Calculated properties

Calculations on indium-site titanium in InAl3P4 [P-43m] (an ordered alloy) with HSE06 hybrid DFT yield a distance from the Ti atom to its nearest neighbour, P (charge +1) of 2.39 Å, a displacement of the Ti atom from the lattice site (charge +1) of 0.02 Å, a distance from the Ti atom to its nearest neighbour, P (charge 0) of 2.45 Å, a displacement of the Ti atom from the lattice site (charge 0) of 0.01 Å, a distance from the Ti atom to its nearest neighbour, P (charge -1) of 2.49 Å and a displacement of the Ti atom from the lattice site (charge -1) of 0.01 Å.